Within TASK, interstitial H near the interface of amorphous Al2O3 on β-Ga2O3(-201) (4.0 Å into the β-Ga2O3 from interface 2, bonded to 1 O at charge +1, bonded to 2 Ga at charge -1) (remark: one site in one model; the same calculation in HSE06 missed its lab check) is found to have a transition level above valence band of β-Ga2O3 (+1/-1) of 3.84 eV.